Simulation summary

crystal & symmetry & case & theory & valence-band DOS effective mass md* from HSE06 [m₀] \\
\hline
Zn2Be2Se3S & Pmn21, No. 31 & carriers: holes & HSE06 with spin-orbit coupling where it matters, at 300 K & 0.69 \\
Ga3AlN4 & Amm2 & - & HSE06 with spin-orbit coupling where it matters, at 300 K & 1.15 \\
magnesium zinc beryllium telluride (MgZnBe2Te4) & Pc, No. 7 & carriers: holes & HSE06 with spin-orbit coupling where it matters, at 300 K & 0.50 \\
calcium aluminum telluride (CaAl2Te4) & I422, No. 97 & - & HSE06 with spin-orbit coupling where it matters, at 300 K & 1.00 \\
Cu3Ga3Si5P8S4 & C2, No. 5 & - & HSE06 with spin-orbit coupling where it matters, at 300 K & 1.15 \\
Al3AsS3 & P3m1, No. 156 & - & HSE06 with spin-orbit coupling where it matters, at 300 K & 0.99 \\
Ca3Be4P4F2 & I4/mmm & carriers: holes & HSE06 with spin-orbit coupling where it matters, at 300 K & 2.50 \\
Rb3Y3Se4S2 & Cmcm & carriers: holes & HSE06 with spin-orbit coupling where it matters, at 300 K & 1.51 \\
cadmium aluminum telluride (CdAl2Te4) & Pmn21, No. 31 & carriers: holes & HSE06 with spin-orbit coupling where it matters, at 300 K & 0.52 \\
Mg2Be6Te3Se5 & Pm, No. 6 & carriers: holes & HSE06 with spin-orbit coupling where it matters, at 300 K & 0.55 \\
ZnAl2As2Te & Pca21, No. 29 & - & HSE06 with spin-orbit coupling where it matters, at 300 K & 0.53 \\